DFT results

BaTiO₃(100) [Amm2]/Ba₃In₂O₆(001) [I4/mmm] | r2SCAN+rVV10 with HSE06 band edges | valence-band edge of BaTiO₃ above that of Ba₃In₂O₆: -0.352 eV | conduction-band edge of BaTiO₃ above that of Ba₃In₂O₆: 1.05 eV
LiBr(100) [Fm3̄m]/Cu₂HgGeS₄(001) [I4̄2m] | r2SCAN+rVV10 with HSE06 band edges | valence-band edge of LiBr above that of Cu₂HgGeS₄: -1.99 eV | conduction-band edge of LiBr above that of Cu₂HgGeS₄: 3.06 eV
Ba₃Au/amorphous Al₂O₃ interface | r2SCAN with HSE06 band edges (remark: a learned potential made the glass; doubtful) | p-type Schottky barrier: 5.13 eV
BiOBr(001) [P4/nmm]/Ga₂AsP(001) [P4̄m2] [zincblende (100)] | r2SCAN+rVV10 | W_sep: 0.388 J/m² | shortest nearest-neighbor distance across the interface: 3.05 angstrom | interface dipole: -0.382 eV